First-principles data

Task: estimate the HISS result for the (111) surface of cubic WNb (space group Fd-3m) (11.1 Å slab).
Answer: near-Fermi-level density of states (DOS, window half-width ≈ 0.2 eV) 0.759 states/eV per atom

Task: estimate the DD-PBE0 result for a substitutional boron impurity at the carbon site in rhombohedral BaCN2 (1 out of 12) (remark: doubtful).
Answer: theoretical widest band gap in the vicinity of the Fermi level 2.899 eV

Q: What does v2-sregTM give for the (100) surface of tetragonal IrMnCaGe2 (space group I-4m2) (8.0 Å slab)?
A: The net magnetic moment μ is 0.66 μB/atom.

Task: estimate the HSE result for a substitutional indium impurity at the silicon site in chalcopyrite ZnSiP2 (1 out of 8).
Answer: theoretical widest band gap in the vicinity of the Fermi level 1.885 eV and theoretical energy gap between occupied and unoccupied states 0.000 eV
In the lab, undoped ZnSiP2 (chalcopyrite, I-42d) shows a band gap of 2.17 eV.

Q: What does HISS give for the (001) surface of orthorhombic Cu2ScSi (space group Cmcm) (6.3 Å slab)?
A: The near-Fermi-level density of states (DOS, window half-width ≈ 0.2 eV) is 0.361 states/eV per atom.

Task: estimate the PET-MAD-S 1.6 (machine-learned potential) result for the (100) surface of triclinic Al2GaCu8 (space group P-1) (10.6 Å slab).
Answer: γ_surf 1.77 J/m2

Task: estimate the DD-r²SCANH result for a substitutional indium impurity at the gallium site (next to 2 N) in orthorhombic Ga3NAs2 (space group C222_1) (1 out of 12).
Answer: theoretical widest band gap in the vicinity of the Fermi level 0.941 eV and theoretical energy gap between occupied and unoccupied states 0.941 eV

Task: estimate the HLE17 result for a neutral N vacancy (site 2 of 2) in Ta5C2N3 (space group P-6m2) (40-atom cell).
Answer: near-Fermi-level density of states (DOS, window half-width ≈ 0.4 eV) 0.423 states/eV per atom